DFT results

a free-standing (100) slab of monoclinic (P21/c) Hf0.5Zr0.5O2 with 6 cation layers (Hf and Zr in alternate planes, with 2 × (O replaced by 2 F) on each face per 27 Å² cell) was studied in HSE06 on r2SCAN+rVV10 geometries (remark: not checked against measurements; the k-mesh can miss a band edge), where its ionisation potential averaged over the two faces equals 8.07 eV, its electron affinity averaged over both surfaces equals 2.81 eV and its calculated band gap (counting any surface states) equals 5.27 eV.
the interstitial O2 molecule in InGaZnO4 (amorphous, low density, 5.53 g/cm³) (at a site beside a void where it rests at charge 0 as a triplet O2 molecule, with O bonded to no metal, and O bonded to no metal, Fermi level at the conduction band minimum, against O2 gas) was studied in HSE06 (relaxed in HSE06) (remark: a learned potential made the glass; not checked against measurements, and a related check on crystals missed; without dispersion; one site in one model; includes a lasting rearrangement of the glass), where its E_f (q = -2) equals -0.41 eV.
Within ωB97X-D3(BJ), the saddle point for the gas-phase TaI5 + N2H4 → Ta(NH2NH)I4 + HI protonolysis reaction (singlet path, step 1 of 2) is found to have a hydrogen–iodine distance for the bond that the reaction forms of 2.39 Å and a Mayer bond order (MBO) of the H–I bond created during the reaction of 0.21.
The ligand transfer F* + SiCl4 → Cl* + SiFCl3, which hands Cl to a top Zn atom (originally bonded to 4 F and 1 O; already with 1 Cl in place of as many F) on fluorinated wurtzite ZnO(10-10), with 11.9 F per nm² (1.34 nm² cell) was studied in r2SCAN+rVV10 (remark: the surface is metastable, as it has a lower form), where its Cl-Zn separation at the saddle point (bond formed in the reaction) equals 3.25 Å, its Si-F separation at the saddle point (bond formed in the reaction) equals 1.94 Å, its silicon-chlorine distance in the transition-state geometry, for the bond that breaks equals 2.18 Å, its fluorine-zinc distance in the transition-state geometry, for the bond that breaks equals 2.06 Å and its lower bound on ν‡, the imaginary frequency at the saddle point equals 37 1/cm.
Within rev-vdW-DF2//r2SCAN+rVV10, the reaction [C5H7O2]* + HfCpCl3 → Cl* + [C5H7O2]Hf(C5H5)Cl2 (HfCpCl3 = trichloro(cyclopentadienyl)hafnium) at a full inhibitor layer of acetylacetone (enol) (bound by Hacac + NH2* → C5H7O2* + NH3; 3.4 per nm²) on amorphous Si3N4 with 4.3 NH2 and 4.3 NH per 100 Å² of surface (1.16 nm² cell) (remark: not checked against measurements; from a constrained structure, not a true saddle; its edge-sharing tetrahedra may be unusually reactive; one patch of a glass that a learned potential made; the slab has a lower form) is found to have an E_TS relative to the separated reactants of 3.36 eV and a transition-state energy relative to the adsorbed state of 4.36 eV.
Within harmonic transition-state theory on RPBE//rev-vdW-DF2, CH3NCH* dissociation to CH2NCH* + H* at the (111) surface of iridium is found to have a lg(k_fwd/s⁻¹) at 200 °C of 2.7, a lg(k_fwd/s⁻¹) at 300 °C of 4.3, a lg(k_fwd/s⁻¹) at 400 °C of 5.5 and a log10 of the reverse rate constant in s⁻¹ at 300 °C, per site at unit coverages of 6.3.
Within HSE06-D3(BJ)//r2SCAN+rVV10, the reaction C2H5* → H* + C2H4(g) (β-hydride elimination; the group's β H atom goes to a surface P atom that is bonded to its site) at the two atoms of one dimer (In-C2H5 and bare P) on otherwise clean mixed-dimer InP(001)-(2×4) surface (2.77 nm² cell) (remark: not checked against measurements) is found to have an activation energy E_a of 0.99 eV and a backward barrier from the adsorbed products of 0.35 eV.
the aqueous [Ti(NH3)(OH)4] complex (trigonal bipyramidal, singlet) was studied in ωB97M-V/SMD//B3LYP-D4 with no outer waters, where its highest occupied molecular orbital (HOMO) energy equals -10.937 eV, its LUMO energy (may be a diffuse state) equals 0.644 eV, its ΔE_solv (continuum model) equals -111.9 kJ/mol and its molecular dipole moment equals 7.57 D.
the H interstitial at the SiO2/Si0.5Ge0.5(001) interface (Si0.5Ge0.5 strained to Si) (5.6 Å into the amorphous SiO2 from interface 1, bonded to 1 O at charge +1, bonded to 1 Si at charge -1) was studied in hybrid DFT (HSE06) (remark: one site in one model; this method missed its lab check), where its Fermi-contact term A_iso for H-1, atom of highest spin density, q = 0 equals 1467.0 MHz.
Within DFT (PBEsol), atomic nitrogen adsorbed on the (0001) surface of Ru in P63/mmc, hexagonal (unreconstructed, with the B step (close-packed, with a triangular microfacet), on the vicinal (01-19) surface with terraces 10.5 Å wide on average, between A and B steps in turn, one N per 8.1 Å of step, with N at the step, bonded to 2 Ru of the step's edge) (remark: not checked against measurements) is found to have an E − E(most stable terrace site) of 0.45 eV.
the decomposition of surface-bound MoOCl4 to surface-bound MoCl4 and O on Mo(321) already carrying 10.8 O adatoms per nm² (1.11 nm² cell) was studied in RPBE//rev-vdW-DF2 (remark: the layer rearranges into a higher form than its reference, and a lower one may exist; the barrier may be far too high, as the top wasn't joined to the reactant; no saddle, as the path falls straight to the products), where its apparent activation energy along the proposed path, relative to the reactant in the gas phase equals -0.31 eV.
melt-quenched Al2O3 thin film on CsCl-type RuSi(110) (layer of 52 atoms per nm², mean of 2 samples, 96 Å² surface cell) was studied in DFT (r2SCAN) (remark: not checked against measurements; a learned potential made the layer; a wider cell would probably scatter more), where its k∥-conserving fraction of electron reflection equals 0.78 and its fraction of electrons undergoing interband reflection equals 0.18.
A F dopant on an O site (F_{O}) in ferroelectric orthorhombic ZrO2 (on the 4a site with 3 Zr + 1 O neighbours at a mean 2.23 Å) was studied in hybrid DFT (HSE06) (remark: this method missed its lab check on levels), where its zero-phonon transition energy for hole capture by the q = 0 defect equals 5.14 eV, its relaxation energy E_rel (hole capture, initial charge 0) equals 0.99 eV, its average vibrational quantum for hole capture by a center of charge 0 equals 65 meV, its lower bound to the Huang-Rhys S factor for hole capture at a centre in charge state 0 equals 15.2, its classical NMP hole-capture barrier (initial charge state 0) equals 4.37 eV and its peak photon energy emitted if hole capture by the 0 charge state is radiative equals 4.15 eV.
Within r2SCAN+rVV10//rev-vdW-DF2, CH3C* → CH2C* + H* on Al/Co-terminated CoAl(110) (remark: the same calculation in rev-vdW-DF2 missed its lab check; the slab's lower magnetic state isn't used) is found to have an activation energy from the adsorbed reactant of 0.57 eV.
Within optB88-vdW//r2SCAN+rVV10, the reaction C8H18O3P* + H* → OctPO3H2 at a full inhibitor layer of octylphosphonic acid (bound by OctPO3H2 + OH* → PC8H18O3* + H2O; 0.7 per nm²) on methylated amorphous SiO2 as a model for SiOCH, with 2.8 Si–CH3 nm⁻² and 1.4 OH nm⁻² (1.45 nm² cell) (remark: r2SCAN+rVV10 missed its lab check on layers' densities and losses; crowded by its periodic images; one patch of a glass that a learned potential made; the products lie above the transition state; the saddle may be that of another motion; the slab may have a lower form) is found to have a reaction barrier of 0.92 eV.
A Zr interstitial (Zr_{i}) in diamond cubic Si in Fd-3m, cubic (charge +1, spin 3/2, about Td symmetry, nucleus: Zr with 10 Si at 2.52 to 2.81 Å, part of the defect and with the most spin) was studied in hybrid DFT (HSE06) (remark: hardly checked against measurements for such a metal; much of the isotropic part may be the PAW potential's error; the isotropic part is numerically unsure by about 3 MHz; the orbital term is left out, and may be large; the isotropic part lacks core polarization), where its ⁹¹Zr isotropic hyperfine coupling constant equals 26.1 MHz.